AgAu₂Cd₂MgY₃ (No. 38) by rMS-RPBEl → formation energy per atom -0.66 eV per atom